Simulation summary

According to a mean-field microkinetic model on optB88-vdW//rev-vdW-DF2 (worse than guessing on published processes), thermal ALD of TiSi2 films on a (021)-oriented, Si-terminated C49-TiSi2 substrate (axes a < c < b) by successive exposures to Ti(C6H6)2 and SiH3N(CH3)2 (doses: 10 Pa for 2 s then 100 Pa for 10 s, with 5 s purges) (remark: this model missed its lab check; growth from the precursor alone may be false; the model has no sink for the precursor's carbon, so any that stays limits growth; no growth of TiSi2, with solid C favoured; that may be false, as this functional puts deposition too far uphill; not yet steady) has a net Si GPC at 400 °C of 0.026 atoms/nm² and a net Ti GPC at 400 °C of 0.013 atoms/nm².